First-principles data

Au vacancy on Al-terminated P21/m AuAl(001), ideal cut, lowest-energy termination, cell with β = 92°; RPBE (remark: not checked against measurements; its lowest form is Au vacancy plus Al on Au's site plus Au on Al's site; may depend on the cell's size; this ideal face wouldn't be stable in equilibrium); ΔE_f^eff vs. stoichiometric bulk at 300 °C -0.43 eV
Rh (metallic rhodium) (#225), free-standing (111) nanofilm (thickness 0.66 nm), 3 atomic layers, with 8 Cl atoms/nm² adsorbed in an ordered layer on the top face; DFT-r2SCAN; separation of atomic planes 1 and 2 from the top after relaxation 2.140 Å; separation of atomic planes 2 and 3 from the top after relaxation 2.155 Å
hydroxylated α-cristobalite SiO2(101) (single silanols, 4.9 OH/nm²), Hf atom (in C2H5Cl2HfO2; bonded to 2 O and 2 Cl, and to 2 O of the surface) of the adsorbed product of the step O-HfCl3* + glycol → O-HfCl2(OCH2CH2OH)* + HCl (earlier: HfCl4 binds at O-H and loses Cl as HCl), coverage 0.61 per nm²; HSE06 ΔSCF on r2SCAN+rVV10 geometries (remark: not checked against measurements; the product may have lower forms; less sure for a transition metal in a compound); ΔE_B(Hf 4f7/2) relative to Hf bound to 4 Cl in HfCl4(g) -1.29 eV
antipolar orthorhombic (Pbca) HfO2 with Si on 6.25% of the cation sites, with the dopants filling adjacent cation planes in turn, normal to the polar phase's c axis, stress-free, Hf30Si2O64 cell; r2SCAN+rVV10; effective number of nearest neighbors of Si 4.4; mean bond length around Si 1.700 Å; effective number of nearest neighbors of Hf 6.7; mean bond length around Hf 2.128 Å; effective number of nearest neighbors of O 3.2; mean bond length around O 2.080 Å
gaseous WOS⁻, quartet, anion of: oxosulfidotungsten; ωB97X-D3(BJ); zero point energy (ZPE) 0.099 eV
gas-phase unimolecular decomposition of the WSCl3 cation to WCl3 + S⁺; ωB97M-V//ωB97X-D3(BJ) (remark: not checked against measurements); 0 K dissociation energy 7.32 eV
Σ3 (111)[1-10] symmetric tilt CSL boundary in CsCl-type NiAl with Al substituted by Ti, one solute atom per 0.57 nm²; DFT-r2SCAN (remark: not checked against measurements); impurity segregation energy at the most favourable site with respect to a substitutional lattice site in bulk NiAl (negative = exothermic) -0.36 eV
fcc iridium, vacancy-assisted diffusion of substitutional germanium on iridium sites, path: the lowest for long-range travel; RPBE (remark: the same calculation in PBEsol missed its lab check); lowest principal value of the elastic dipole difference, saddle point minus orientation-averaged ground state (positive = expansive) 0.6 eV; middle principal value of the elastic dipole difference between the transition state and the orientational average of the ground state, positive for expansion 2.8 eV; largest eigenvalue of ΔP_ij = P_ij(saddle) − ⟨P_ij(ground state)⟩ averaged over orientations (positive for lattice expansion) 14.2 eV
gaseous CHF2O, name: difluoromethoxy radical; ωB97X-D3(BJ); C–F bond length 1.354 Å; C-H internuclear distance 1.109 Å; C-O internuclear distance 1.331 Å
4H-silicon carbide, hydrogen interstitial defect complexed with a missing silicon atom, 4H polytype, charge 0, spin 3/2, on the hexagonal site of Si, about C3v symmetry, nucleus: Si with 4 C at 1.88 to 1.89 Å, 4.61 Å from the atom with the most spin, mean of 3 alike; PBEsol on HSE06 geometries (remark: a state with opposed spins is lower; not HSE06's ground state; the isotropic part lacks core polarization); ²⁹Si isotropic hyperfine coupling constant -1.69 MHz; A_dip(²⁹Si) (A∥ = A_iso + 2A_dip) -0.53 MHz
perovskite compound BaSnO3, (110) film at -2% biaxial strain, space group Imma, pseudocubic axes a ≤ b; DFT (LDA) (remark: the same calculation in PBEsol on the r2SCAN+rVV10 structure missed its lab check; functionals give different space groups); high-frequency dielectric constant along a 4.73; optical dielectric constant along the b axis 4.73; optical permittivity ε_∞ along c 4.68
gas-phase reaction ReCp(CO)2(py) → ReCp(CO)(py) + CO, py: pyridine; ωB97M(2)//PBE0-D3(BJ) (remark: not checked against measurements; a ground state's spin is unsure); bond-breaking enthalpy at 298 K 275.8 kJ/mol